Simulation summary

At the RPBE on r²SCAN+rVV10 geometries level, a shorted FeCAP made of (001)-oriented Pca21 Hf0.5Zr0.5O2 and Mo(110) electrodes (8 cation planes thick, ordered alloy, bcc Mo strained to fit the film, abrupt single-domain model, polarization counted from cubic fluorite, with V in place of all the outermost cations and 1/2 O added for each outermost cation at its top interface, polarized toward the top interface) (remark: not checked against measurements; sensitive to spin) shows an E_⊥ in the film (normal to the film plane, negative if opposing P) of 3.4 MV/cm.